Calculated properties

Au4Cu3In (C2/m), neutral Au-on-In antisite, 32-atom cell by HSE (remark: doubtful) -> D(E) averaged from about 0.4 eV below to about 0.4 eV above EF 0.259 states/eV per atom
Cu3PtZn (C2/c) by r2SCAN+SOC -> D(E) averaged from about 0.4 eV below to about 0.4 eV above EF 0.320 states/eV per atom
Ti3S5Te (P3m1), neutral sulfur vacancy (site 5 of 5), calculated in a cell of 36 atoms by r²SCAN -> D(E) averaged from about 0.4 eV below to about 0.4 eV above EF 0.504 states/eV per atom
TiCo2Pt (P4/mmm) by SOGGA -> D(E) averaged from about 0.4 eV below to about 0.4 eV above EF 1.053 states/eV per atom
MoNbAs3 (C2/m), neutral molybdenum on the niobium site, calculated in a cell of 30 atoms by GGA-PBEsol -> D(E) averaged from about 0.4 eV below to about 0.4 eV above EF 0.462 states/eV per atom
Sr2InRh3Sn4 (P-4m2), neutral tin vacancy (site 2 of 3), calculated in a cell of 30 atoms by r²SCAN -> D(E) averaged from about 0.4 eV below to about 0.4 eV above EF 0.583 states/eV per atom
SrCuSi3 (I4mm), neutral Sr vacancy, 25-atom cell by mBEEF -> D(E) averaged from about 0.4 eV below to about 0.4 eV above EF 0.269 states/eV per atom
Pd2CuSn (P4/mmm), substitutional lead on the tin site, 12.5% Pb-doped by GGA-PBEsol -> D(E) averaged from about 0.4 eV below to about 0.4 eV above EF 0.412 states/eV per atom
Co6GaAl5 (Cmmm) by r2SCAN-L (remark: doubtful: the average over energy may be far from the value at the Fermi level itself, and can even change the other way) -> D(E) averaged from about 0.4 eV below to about 0.4 eV above EF 0.513 states/eV per atom
Nb2MoAlC2 (P3m1) by r²SCAN -> D(E) averaged from about 0.4 eV below to about 0.4 eV above EF 0.459 states/eV per atom
Cu4Al3 (R3m), Zn substituting for Al (site 3 of 3), 8.33% Zn by optB88-vdW -> D(E) averaged from about 0.4 eV below to about 0.4 eV above EF 0.291 states/eV per atom
ZrTi2PdO (I4/mcm), substitutional carbon on the oxygen site, 1 of 6 replaced by r²SCAN -> D(E) averaged from about 0.4 eV below to about 0.4 eV above EF 0.764 states/eV per atom
TiRh3 (Pm-3m), substitutional copper on the rhodium site, 16.7% Cu-doped by WC -> D(E) averaged from about 0.4 eV below to about 0.4 eV above EF 0.848 states/eV per atom
Co3CuAl4 (P4/mmm), neutral cobalt vacancy (site 2 of 2), calculated in a cell of 32 atoms by GGA-PBEsol -> D(E) averaged from about 0.4 eV below to about 0.4 eV above EF 0.432 states/eV per atom
ordered Ti2Sn0.5Si0.5N (P-6m2) by DFT-LDA -> D(E) averaged from about 0.4 eV below to about 0.4 eV above EF 0.575 states/eV per atom
ZrPtAl (P-62m) by GGA-PBEsol (remark: doubtful: the cells may differ in a second way, such as a distortion that only some of them made, so their differences needn't come from the stated change) -> D(E) averaged from about 0.4 eV below to about 0.4 eV above EF 0.611 states/eV per atom
Ba3MgLa3Se8 (R-3m) by HSE03 -> D(E) averaged from about 0.4 eV below to about 0.4 eV above EF 0.230 states/eV per atom
Ti3AlC (Pm-3m) by r2SCAN+D3(BJ) -> D(E) averaged from about 0.4 eV below to about 0.4 eV above EF 0.620 states/eV per atom
PdAl2 (Pnma), substitutional lithium on the palladium site, 1 of 8 replaced by r2SCAN+D3(BJ) -> D(E) averaged from about 0.4 eV below to about 0.4 eV above EF 0.230 states/eV per atom
TiPt4Se10 (P-3m1), substitutional gallium on the platinum site (site 1 of 2), 1 of 12 replaced by HSE06+D3(BJ) -> D(E) averaged from about 0.4 eV below to about 0.4 eV above EF 0.153 states/eV per atom
TiSn3NbS10 (P3m1), neutral sulfur on the tin site (site 1 of 3), calculated in a cell of 45 atoms by r2SCAN+D3(BJ) -> D(E) averaged from about 0.4 eV below to about 0.4 eV above EF 0.224 states/eV per atom
LaYBC2 (I4mm) by r2SCAN+SOC -> D(E) averaged from about 0.4 eV below to about 0.4 eV above EF 0.282 states/eV per atom
ZrTa5Mo6 (C2/m), neutral Ta-on-Mo antisite (14-fold site), 24-atom cell by r2SCAN+SOC -> D(E) averaged from about 0.4 eV below to about 0.4 eV above EF 0.903 states/eV per atom
AgCuSnTe3 (P21/m), neutral hydrogen interstitial, calculated in a cell of 24 atoms by GGA-PBEsol -> D(E) averaged from about 0.4 eV below to about 0.4 eV above EF 0.413 states/eV per atom